When CdMg2O3 in P4_2/mmc is calculated with LAK, the calculated smallest direct gap is 1.691 eV.